Simulation summary

Q: What does BEEF-vdW on rescaled rev-vdW-DF2 geometries give for ruthenium replacing one titanium atom 4.2 Å below the silicon-terminated (021) face of C49-TiSi₂ (axes a < c < b) (remark: the same calculation in rev-vdW-DF2 missed its lab check on pure metals; the real surface would probably be partly covered by its own adatoms)?
A: The substitutional formation energy E_form (Ru supplied by solid ruthenium, Ti removed to solid titanium) is 1.60 eV and the ΔE_seg (this site minus the equivalent site at 4.5 Å depth) is -0.06 eV.